First-principles data

* TiZrBa2O6 (Fm-3m), -3.6% uniaxial strain along [001]: rigid-ion Morse (force field) volume 13.5 Å³ per atom